First-principles data

Ba2Sr3Nb4O15 (P3m1); HSE06; crystal density 5.815 g/cm³; average nearest-neighbor distance 2.060 Å; unit cell dimension a 5.709 Å; unit cell dimension c 11.63 Å; average distance from Ba to its 12 nearest neighbors 2.872 Å; average distance from Sr to its 12 nearest neighbors 2.867 Å
Ca2Fe2O4BrCl (Cm); r2SCAN; crystal density 3.654 g/cm³; average nearest-neighbor distance 2.193 Å; unit cell dimension a 10.14 Å; cell parameter along the b axis 3.835 Å; unit cell dimension c 8.927 Å; conventional unit cell angle β 103.7 °
SnSi2O6 (C222); HSE06; crystal density 3.094 g/cm³; average nearest-neighbor distance 1.643 Å; unit cell dimension a 5.177 Å; cell parameter along the b axis 9.572 Å; unit cell dimension c 5.868 Å; average distance from Si to its 4 nearest neighbors 1.609 Å
Hf2TiGe2 (C2/m); r2SCAN; crystal density 10.05 g/cm³; average nearest-neighbor distance 2.597 Å; unit cell dimension a 11.02 Å; cell parameter along the b axis 3.803 Å; unit cell dimension c 9.852 Å; conventional unit cell angle β 118.4 °
Hg4SSe3 (Amm2); r2SCAN; crystal density 7.726 g/cm³; average nearest-neighbor distance 2.626 Å; unit cell dimension a 4.331 Å; cell parameter along the b axis 8.675 Å; unit cell dimension c 12.26 Å; average distance from Hg to its 4 nearest neighbors 2.655 Å
LaCr2SiGeC (P4mm); PBEsol; crystal density 6.816 g/cm³; average nearest-neighbor distance 2.270 Å; average distance from Si to its 14 nearest neighbors 2.869 Å; average distance from Ge to its 14 nearest neighbors 2.893 Å
Ru6CuRhAl16 (C2/m); r2SCAN; crystal density 6.055 g/cm³; average nearest-neighbor distance 2.571 Å; unit cell dimension a 9.904 Å; cell parameter along the b axis 8.408 Å; unit cell dimension c 8.863 Å; conventional unit cell angle β 116.5 °
GeC2N4 (Pn-3m); HSE06; crystal density 1.582 g/cm³; average nearest-neighbor distance 1.280 Å; unit cell dimension a 6.844 Å
SnPbGe5Se5Te2 (Imm2); r2SCAN; crystal density 5.963 g/cm³; average nearest-neighbor distance 2.717 Å; unit cell dimension a 4.030 Å; cell parameter along the b axis 5.895 Å; unit cell dimension c 31.39 Å; average distance from Sn to its 4 nearest neighbors 2.855 Å
Ni4Au2Cu2Ag (Cm); r2SCAN; crystal density 12.25 g/cm³; average nearest-neighbor distance 2.580 Å; unit cell dimension a 8.344 Å; cell parameter along the b axis 3.698 Å; unit cell dimension c 7.962 Å; conventional unit cell angle β 107.6 °
C3Sn3Si2 (Cm); r2SCAN; crystal density 5.550 g/cm³; average nearest-neighbor distance 2.076 Å; unit cell dimension a 7.326 Å; cell parameter along the b axis 7.224 Å; unit cell dimension c 6.173 Å; conventional unit cell angle β 124.8 °
Ti6CuAl2 (P-62m); r2SCAN; crystal density 4.571 g/cm³; average nearest-neighbor distance 2.646 Å; unit cell dimension a 7.408 Å; unit cell dimension c 3.093 Å; average distance from Al to its 9 nearest neighbors 2.753 Å
Sr4YPt4 (C2/m); r2SCAN; crystal density 8.104 g/cm³; average nearest-neighbor distance 2.944 Å; unit cell dimension a 11.50 Å; cell parameter along the b axis 4.142 Å; unit cell dimension c 10.96 Å; conventional unit cell angle β 106.9 °
Cd3SnPb2As3Sb3 (Cm); r2SCAN; crystal density 6.210 g/cm³; average nearest-neighbor distance 2.692 Å; unit cell dimension a 7.811 Å; cell parameter along the b axis 13.55 Å; unit cell dimension c 7.829 Å; conventional unit cell angle β 109.6 °
CsRbPdSe2 (C2/m); HSE06; crystal density 5.102 g/cm³; average nearest-neighbor distance 2.935 Å; unit cell dimension a 11.17 Å; cell parameter along the b axis 7.817 Å; unit cell dimension c 7.662 Å; conventional unit cell angle β 110.0 °
Sr2CuO3 (Immm); r2SCAN; crystal density 5.455 g/cm³; average nearest-neighbor distance 2.140 Å; average distance from Sr to its 7 nearest neighbors 2.597 Å
CuAgAl2O4 (P2/m); HSE06; crystal density 5.725 g/cm³; average nearest-neighbor distance 1.910 Å; average distance from Cu to its 2 nearest neighbors 1.914 Å; average distance from Ag to its 2 nearest neighbors 2.050 Å
Cu4Zn2Si2S6TeSe (Pm); PBEsol; crystal density 4.589 g/cm³; average nearest-neighbor distance 2.247 Å; unit cell dimension a 6.539 Å; cell parameter along the b axis 7.494 Å; unit cell dimension c 6.569 Å; conventional unit cell angle β 109.2 °
SnWSe4 (P2/m); r²SCAN+rVV10; crystal density 7.092 g/cm³; average nearest-neighbor distance 2.565 Å; average distance from Sn to its 6 nearest neighbors 2.757 Å; average distance from W to its 6 nearest neighbors 2.545 Å
HfTiZr4Ga4 (P4/m); r2SCAN; crystal density 7.457 g/cm³; average nearest-neighbor distance 2.679 Å; unit cell dimension a 7.156 Å; unit cell dimension c 3.784 Å; average distance from Hf to its 4 nearest neighbors 2.833 Å; average distance from Ti to its 4 nearest neighbors 2.830 Å
LuZrCoNiAl (Pmm2); r2SCAN; crystal density 8.209 g/cm³; average nearest-neighbor distance 2.534 Å; unit cell dimension a 4.088 Å; cell parameter along the b axis 5.250 Å; unit cell dimension c 7.743 Å; average distance from Lu to its 15 nearest neighbors 3.056 Å
Ge3C5 (Cm); r2SCAN; crystal density 5.578 g/cm³; average nearest-neighbor distance 1.777 Å; unit cell dimension a 11.34 Å; cell parameter along the b axis 3.077 Å; unit cell dimension c 5.320 Å; conventional unit cell angle β 117.0 °
Os3O6Br5Cl (Fmm2); r²SCAN+D3(BJ); crystal density 5.973 g/cm³; average nearest-neighbor distance 2.101 Å; unit cell dimension a 5.244 Å; cell parameter along the b axis 15.74 Å; unit cell dimension c 14.85 Å; average Cl nearest-neighbor distance 2.341 Å
AlGa4Sb3Se3 (Pmm2); r2SCAN; crystal density 4.842 g/cm³; average nearest-neighbor distance 2.480 Å; unit cell dimension a 4.171 Å; cell parameter along the b axis 12.45 Å; unit cell dimension c 5.997 Å; average distance from Al to its 4 nearest neighbors 2.641 Å